r²SCAN predicts that intermetallic SrPdCd2 (space group Cmcm) has a mass density of 7.23 g/cc, an E_hull (compound itself excluded from the hull) of -12 meV per atom, an E_coh per atom of 2.53 eV/atom and a density of states at the Fermi level of 0.55 per eV per atom.

In experiments on La2O3 (P-3m1), the density is 6.51 g/cm³ (approximate) and the cohesive energy is 7.0141 eV per atom (0 K). r²SCAN+rVV10 predicts that hexagonal La2O3 (space group P-3m1) has a mass density of 6.66 g/cc, an E_hull (compound itself excluded from the hull) of -453 meV per atom and an E_coh per atom of 7.14 eV/atom.

r²SCAN predicts that Sn24O44(CO4) (space group P-4) (no spin) has a mass density of 6.64 g/cc, an E_coh per atom of 4.77 eV/atom and a density of states at the Fermi level of 0.056 per eV per atom.

r²SCAN predicts that BeB2C2 (space group Pmmn) has a mass density of 2.33 g/cc, an E_hull (compound itself excluded from the hull) of 12 meV per atom and an E_coh per atom of 6.41 eV/atom.

r²SCAN predicts that tantalum niobium germanide (Ta4NbGe3) (space group I4/mcm) has a mass density of 12.97 g/cc, an E_hull (compound itself excluded from the hull) of 3 meV per atom, an E_coh per atom of 6.68 eV/atom and a density of states at the Fermi level of 0.39 per eV per atom.

r²SCAN+rVV10 predicts that samarium tungsten zinc antimonide (Sm16WZn7Sb32) (space group I-42m) has a mass density of 7.66 g/cc, an E_hull (compound itself excluded from the hull) of 43 meV per atom and a density of states at the Fermi level of 0.22 per eV per atom.

r²SCAN+rVV10 predicts that SnHgAg2Te2S2 (space group P1) (without spin polarization) has a mass density of 6.34 g/cc and an E_coh per atom of 2.91 eV/atom.

Measurements on CdGeP2 (I-42d) find a density of 4.48 g/cm³ (chalcopyrite). r²SCAN+rVV10 predicts that chalcopyrite CdGeP2 (space group I-42d) has a mass density of 4.62 g/cc, an E_hull (compound itself excluded from the hull) of -24 meV per atom and an E_coh per atom of 3.28 eV/atom.

r²SCAN+rVV10 predicts that CuAu-ordered In0.5Al0.5As has a mass density of 4.80 g/cc, an E_hull (compound itself excluded from the hull) of 12 meV per atom and an E_coh per atom of 3.60 eV/atom.

When NaZr2(PO4)3 (R-3c) is measured, the density is 3.22 g/cm³ (single crystal, X-ray density, X-ray diffraction). r²SCAN+rVV10 predicts that NaZr2(PO4)3 (space group R-3c) has a mass density of 3.20 g/cc, an E_hull (compound itself excluded from the hull) of -36 meV per atom and an E_coh per atom of 6.19 eV/atom.

r²SCAN+rVV10 predicts that Ga2AgAsSe2 (space group I-4m2) has a mass density of 5.57 g/cc, an E_hull (compound itself excluded from the hull) of 24 meV per atom and an E_coh per atom of 3.42 eV/atom.

r²SCAN+U gives manganese vanadium oxide (Mn7V5O16) (space group P-1) a mass density of 4.70 g/cc and an E_hull (compound itself excluded from the hull) of 16 meV per atom.

Experiment gives In2HgTe4 (I-4) a density of 6.3 g/cm³ (defect chalcopyrite, structure assignment uncertain). r²SCAN+rVV10 gives defect chalcopyrite In2HgTe4 a mass density of 6.33 g/cc, an E_hull (compound itself excluded from the hull) of -16 meV per atom and an E_coh per atom of 2.65 eV/atom.

r²SCAN gives intermetallic W3Re (space group Fm-3m) a mass density of 19.61 g/cc, an E_hull (compound itself excluded from the hull) of 37 meV per atom, an E_coh per atom of 7.83 eV/atom and a density of states at the Fermi level of 0.65 per eV per atom.

r²SCAN+U gives copper vanadium oxide (CuV2O6) (space group P-1) a mass density of 3.96 g/cc and an E_hull (compound itself excluded from the hull) of -3 meV per atom.

Experimentally, HgTe (F-43m) has a density of 8.081 g/cm³ (single crystal, 290 K) and a cohesive energy of 295 kJ/mol (heats of formation). r²SCAN+rVV10 gives mercury telluride (HgTe) (space group F-43m) a mass density of 7.83 g/cc, an E_coh per atom of 1.76 eV/atom and a density of states at the Fermi level of 0.005 per eV per atom.

r²SCAN predicts that intermetallic LuPdIn (space group P-62m) has a mass density of 10.58 g/cc, an E_hull (compound itself excluded from the hull) of -29 meV per atom, an E_coh per atom of 4.47 eV/atom and a density of states at the Fermi level of 0.70 per eV per atom.

r²SCAN gives Mg2ZnS3 (space group Cmc21) a mass density of 2.70 g/cc, an E_hull (compound itself excluded from the hull) of 22 meV per atom and an E_coh per atom of 3.71 eV/atom.

r²SCAN predicts that plutonium antimonide (PuSb3) (space group C2/m) has a mass density of 9.30 g/cc, an E_hull (compound itself excluded from the hull) of 104 meV per atom, an E_coh per atom of 3.16 eV/atom and a density of states at the Fermi level of 0.88 per eV per atom.

r²SCAN+rVV10 predicts that intermetallic CuBi (space group Pmma) has a mass density of 10.42 g/cc, an E_hull (compound itself excluded from the hull) of 80 meV per atom, an E_coh per atom of 3.24 eV/atom and a density of states at the Fermi level of 0.29 per eV per atom.

r²SCAN+rVV10 predicts that thallium barium selenide (Tl2BaSe2) (space group R-3m) has a mass density of 7.02 g/cc, an E_hull (compound itself excluded from the hull) of 7 meV per atom and an E_coh per atom of 3.68 eV/atom.

r²SCAN+rVV10 gives YHf2In4 (space group I4/mmm) a mass density of 9.27 g/cc, an E_hull (compound itself excluded from the hull) of 24 meV per atom, an E_coh per atom of 4.44 eV/atom and a density of states at the Fermi level of 0.43 per eV per atom.

r²SCAN gives magnesium zirconium carbide (Mg31ZrC48) (space group Cm) a mass density of 2.71 g/cc, an E_hull (compound itself excluded from the hull) of 138 meV per atom and an E_coh per atom of 5.19 eV/atom.

r²SCAN predicts that ordered PbSe0.25S0.75 (space group R-3m) has a mass density of 7.62 g/cc, an E_hull (compound itself excluded from the hull) of 4 meV per atom and an E_coh per atom of 3.50 eV/atom.

r²SCAN predicts that LaMnRuGe2 (space group I-4m2) has a mass density of 7.76 g/cc, an E_hull (compound itself excluded from the hull) of 17 meV per atom, an E_coh per atom of 4.92 eV/atom and a density of states at the Fermi level of 0.33 per eV per atom.

r²SCAN+rVV10 predicts that CdIn2GeN4 (space group Pmn21) has a mass density of 6.87 g/cc, an E_hull (compound itself excluded from the hull) of -3 meV per atom and an E_coh per atom of 3.89 eV/atom.

r²SCAN+rVV10 gives Sb3AsTe3 (space group R3m) a mass density of 6.44 g/cc, an E_hull (compound itself excluded from the hull) of 27 meV per atom, an E_coh per atom of 2.78 eV/atom and a density of states at the Fermi level of 0.04 per eV per atom.

r²SCAN+rVV10 gives CsLaCdSe3 (space group Cmcm) a mass density of 5.14 g/cc, an E_hull (compound itself excluded from the hull) of -8 meV per atom and an E_coh per atom of 4.05 eV/atom.

r²SCAN+U+rVV10 predicts that aluminum molybdenum oxide (AlMoO3) (space group P21/m) has a mass density of 4.82 g/cc and an E_hull (compound itself excluded from the hull) of 108 meV per atom.

r²SCAN gives FeTi16Sn3O40 (space group P1) a mass density of 4.71 g/cc, an E_hull (compound itself excluded from the hull) of 33 meV per atom and an E_coh per atom of 6.36 eV/atom.

r²SCAN+U+rVV10 predicts that NiSb2O6 (space group P42/mnm) has a mass density of 6.63 g/cc and an E_hull (compound itself excluded from the hull) of -159 meV per atom.

r²SCAN gives potassium palladium sulfide (K2PdS2) (space group Immm) a mass density of 3.42 g/cc, an E_hull (compound itself excluded from the hull) of -72 meV per atom and an E_coh per atom of 3.42 eV/atom.